Computed values

[r2SCAN] tungsten dinitride (11-20) surface (P-6m2, no. 187), 7.2 Å film: work function = 3.80 eV
[PBE] WC-type tantalum carbide (11-20) surface (P-6m2, no. 187), 7.6 Å film: work function = 4.08 eV [observed: TaC (Fm-3m): work function 3.93 eV (298 K)]
[r2SCAN] AlCSiTa (11-20) surface (R3m, no. 160), 4.5 Å film: work function = 4.13 eV
[LDA] IrPt3 (110) surface (P4/mmm, no. 123), 7.9 Å film: work function = 5.95 eV
[PBE] ordered Sn2.5Ge2.5H2, two-dimensional (2D) nanosheet, with F for the outermost H: work function = 6.88 eV
[r2SCAN+D3(BJ)] TlGaSeTe (R3m), sheet, 3 layers (remark: doubtful): work function = 3.82 eV
[PBEsol] Ni, (110) film, about 7 Å thick: work function = 4.59 eV
[LDA] platinum, (001) surface slab, about 10 Å thick: work function = 6.08 eV
[PBE+D3(BJ)] WMoAs2I2 (Pm), sheet, 1 layer (remark: doubtful): work function = 3.21 eV
[PBE] LiNiP, (100) surface slab, about 8 Å thick (on the ordered crystal's own axes), with Ag for the outermost Li: work function = 4.93 eV
[LDA] B2CTe (R3m), sheet, 4 layers (remark: doubtful): work function = 4.58 eV
[LDA] MoNbSe4 (Cm, no. 8), two-dimensional (2D) nanosheet, 1 layer: work function = 5.73 eV